DFT results

| formula | symmetry | system | theory | remark | energy of formation [eV/atom] |
|---|---|---|---|---|---|
| Ba2CaMgPb2 | P21/c | 2 + 2 superlattice | DFT-r2SCAN | - | -0.7 |
| ordered Ba2Zn0.5Cd0.5 | P4/nmm | 2/2 superlattice | DFT-PBEsol | - | -0.2 |
| MnFe2Si | P4/mmm | - | DFT-r2SCAN | doubtful | -0.2 |
| Ir1 Nb1 Si1 | F-43m | - | MS2 | doubtful: it includes the strain energy of another functional's geometry | -0.6 |
| Ba1 Ca1 Mg1 Sr1 | P4mm | 1/1 superlattice | MACE-MPA-0 (machine-learned potential) | - | 0.0 |
| Fe1 Mn1 Ni2 | Pmmm | 3/3 superlattice | PET-OMat-S (machine-learned potential) | doubtful: it relaxed to a cell whose proportions differ from the given one's by over 8% | 0.0 |
| In1 Pb1 Ti4 | C2/m | 2/2 superlattice | DFT (LDA) | doubtful: it includes the strain energy of another functional's geometry | -0.1 |
| La2 Lu2 O1 Si2 | I4/mmm | - | DFT-r2SCAN | - | -1.5 |